r2SCAN+U run on LiCrSnF₆ [P312] finished: minimum Cr–F interatomic distance = 1.92 Å, minimum Li–F interatomic distance = 2.02 Å, minimum Sn–F interatomic distance = 2.41 Å